Simulation summary

Sr6GaN5 in P6_3/mcm was studied in DFT-r2SCAN, where its ΔEf equals -0.76 eV/atom.
Cu2HgGeSe3S in Cm was studied in DFT-HSE06, where its ΔEf equals -0.37 eV/atom.
Within DFT-r2SCAN, Pa3Ge in Pm-3m is found to have a ΔEf of -0.32 eV/atom.
Within r²SCAN+rVV10, GaAlSe2 in P-6m2 is found to have a ΔEf of -0.75 eV/atom.
Within DFT-r2SCAN, La2MgFeO6 in C2/m is found to have a ΔEf of -2.96 eV/atom.
Gd2Zr2O7 in Fd-3m was studied in r²SCANh, where its ΔEf equals -3.77 eV/atom.
Within r²SCAN+rVV10, PrNdTe in I4/mmm is found to have a ΔEf of -1.16 eV/atom.
Mg3Ag6Ga in P2_1/m was studied in DFT-r2SCAN, where its ΔEf equals -0.13 eV/atom.
Within DFT-r2SCAN, Dy3Pd2Ge3 in Cmcm is found to have a ΔEf of -1.04 eV/atom.
GaV2O4 in I41/amd was studied in r²SCAN+U, where its ΔEf equals -2.37 eV/atom.
Sc4BS3 in R-3m was studied in DFT (LDA), where its ΔEf equals -1.64 eV/atom.
W3MoSe8 in P-6m2 was studied in r²SCAN+rVV10, where its ΔEf equals -0.65 eV/atom.
FeIr4 in I4/m was studied in DFT-r2SCAN, where its ΔEf equals -0.08 eV/atom.
Within r²SCAN+rVV10, BaIn2I6 in R3 is found to have a ΔEf of -1.03 eV/atom.
Cu2CoTeO6 in I2_12_12_1 was studied in DFT-HSE06, where its ΔEf equals -0.99 eV/atom.
Sr2PtZn3 in Fmmm was studied in DFT-r2SCAN, where its ΔEf equals -0.50 eV/atom.